harmonic transition-state theory on RPBE//rev-vdW-DF2 run on the reaction RhO(acac)* → RhO* + acac* on Rh(211), acac: acetylacetonate finished: log10 of the forward rate constant in s⁻¹ at 200 °C = 8.6, log10 of the forward rate constant in s⁻¹ at 300 °C = 9.1, log10 of the forward rate constant in s⁻¹ at 400 °C = 9.6, log10(k_rev/s⁻¹) at 300 °C, per site at unit coverages = 6.5
harmonic transition-state theory on r2SCAN+rVV10//rev-vdW-DF2 run on dissociation of adsorbed CH3CH2CH2 into adsorbed CH3CH2CH and H on Mo(321) (remark: the same calculation in rev-vdW-DF2 missed its lab check on barriers) finished: log10 of the forward rate constant in s⁻¹ at 200 °C = 6.6, log10 of the forward rate constant in s⁻¹ at 300 °C = 7.7, log10 of the forward rate constant in s⁻¹ at 400 °C = 8.4, log10(k_rev/s⁻¹) at 300 °C, per site at unit coverages = 5.1
harmonic transition-state theory on rev-vdW-DF2 run on dissociation of adsorbed AlHF2 into adsorbed AlF2 and H on Ru(0001) (remark: this method missed its lab check on barriers) finished: log10 of the forward rate constant in s⁻¹ at 200 °C = 13.0, log10 of the forward rate constant in s⁻¹ at 300 °C = 13.1, log10 of the forward rate constant in s⁻¹ at 400 °C = 13.1, log10(k_rev/s⁻¹) at 300 °C, per site at unit coverages = 12.6, log10 of the probability of reaction per surface impingement from the gas at 300 °C = 0.0
harmonic transition-state theory on RPBE//rev-vdW-DF2 run on dissociation of adsorbed CF2O into adsorbed CF2 and O on Ir(211) finished: log10 of the forward rate constant in s⁻¹ at 200 °C = 2.4, log10 of the forward rate constant in s⁻¹ at 300 °C = 4.2, log10 of the forward rate constant in s⁻¹ at 400 °C = 5.4, log10(k_rev/s⁻¹) at 300 °C, per site at unit coverages = -0.8, log10 of the probability of reaction per surface impingement from the gas at 300 °C = -9.2